vacuum-separated HfO2 (101) slab containing 6 cation planes and constructed from the tetragonal structure (space group P42/nmc), indexed on a 3.6 × 3.6 × 5.2 Å cell, bare, doped with 1 Nb for Hf and 1 N for O per 45 Å² cell, dopants in the outermost cation layer | PBEsol on r2SCAN+rVV10 geometries (remark: the same calculation in r2SCAN+rVV10 missed its lab check; the doped film is only metastable; the doped film is only metastable with the dopants in the middle) | segregation energy from the film's middle (negative if favorable) -0.311 eV per Nb